Calculated properties

1. clean NiSi(010) slab (Miller indices referred to the Pnma cell with b shortest), surface Si atom (bonded to 4 Ni and Si, and to Si of the adsorbate; 0.1 Å above the adsorbate-free surface's top heavy atom) beside reacted SiH2Cl2 (split into ClH2Si (on Ni and Si) and Cl (on Si)), surface coverage 0.89 nm⁻²: r²SCAN+rVV10 (remark: the thin slab distorts; the surface is metastable, as it has a lower form; other products may be lower) shortest bond length Si-Ni 2.33 Å, longest bond length Si-Ni 2.43 Å, bond length Si-Si 2.45 Å, bond length Si-Si (to the adsorbate) 2.32 Å